Calculated properties

We ran DFT (PBE) on a Cd-for-Na substitution (14-fold site) in α-HgNa (25% Cd-doped) and found that its N(E) within ~0.4 eV of EF is 0.408 states/eV per atom.

We ran DFT-LDA on trigonal CuAl2 in P-3m1 and found that its N(E) within ~0.4 eV of EF is 0.265 states/eV per atom.

We ran DFT (r2SCAN) on neutral La on the Ga site in orthorhombic Al2GaLa2As in Imm2 (calculated in a cell of 30 atoms) and found that its N(E) within ~0.4 eV of EF is 0.404 states/eV per atom.

We ran DFT (r2SCAN) on a Cu-for-Sn substitution in α-tin monoxide in P4/nmm (-0.75% (001) epitaxial strain, dopant fraction 1/16) and found that its N(E) within ~0.4 eV of EF is 0.091 states/eV per atom, its spin polarization ratio near the Fermi energy is -45.08 %, its net μ_spin per cell is 0.908 Bohr magnetons and its largest local spin magnetic moment μ_spin is 0.585 Bohr magnetons.

When tetragonal Ga4Sr in I4/mmm is calculated with DFT-LDA, the N(E) within ~0.4 eV of EF is 0.246 states/eV per atom.

When rhombohedral TiVCN in R3m is calculated with DFT (PBE), the N(E) within ~0.4 eV of EF is 0.429 states/eV per atom.

We ran r²SCAN+rVV10 on neutral Se on the Sn site (next to 6 Se) in trigonal MoSnS2Se2 in P3m1 (calculated in a cell of 36 atoms) and found that its N(E) within ~0.4 eV of EF is 0.174 states/eV per atom.

We ran DFT (PBE) on palladium (remark: doubtful) and found that its N(E) within ~0.4 eV of EF is 1.647 states/eV per atom.

We ran DFT (PBEsol) on a neutral Te monovacancy in rhombohedral ordered YTe0.5Se0.5 in R-3m (calculated in a cell of 28 atoms) and found that its N(E) within ~0.4 eV of EF is 0.484 states/eV per atom.

When a Se-for-C substitution in orthorhombic Zr4CN3 in Pmmm (substitution level 1/4) is calculated with DFT (PBE), the N(E) within ~0.4 eV of EF is 0.331 states/eV per atom.

When marcasite-type cobalt ditelluride is calculated with DFT (PBE) (remark: doubtful), the N(E) within ~0.4 eV of EF is 0.729 states/eV per atom.

We ran PW91 on tetragonal TaZrC2 in P4/mmm (remark: doubtful) and found that its N(E) within ~0.4 eV of EF is 0.290 states/eV per atom.

When a neutral Pt monovacancy (next to 3 S and 3 Te) in trigonal ordered PtS1.5Te0.5 in P3m1 (calculated in a cell of 24 atoms) is calculated with vdW-DF-C09, the N(E) within ~0.4 eV of EF is 0.298 states/eV per atom.

We ran DFT (PBEsol) on a neutral Ti monovacancy (site 1 of 3) in monoclinic Ti2HfN3 in P2/m (calculated in a cell of 24 atoms) and found that its N(E) within ~0.4 eV of EF is 0.342 states/eV per atom.

We ran DFT (PBEsol) on a neutral O interstitial in Au in Fm-3m (27-atom cell) (remark: doubtful) and found that its N(E) within ~0.4 eV of EF is 0.243 states/eV per atom.

We ran DFT (PBEsol) on bcc iron and found that its N(E) within ~0.4 eV of EF is 0.924 states/eV per atom, its spin polarization ratio near the Fermi energy is 35.38 % and its largest local spin magnetic moment μ_spin is 2.122 Bohr magnetons. As measured, Fe (Im-3m) has an ordered moment of 2.2 μB (bcc, for Fe, 0 K, neutron diffraction).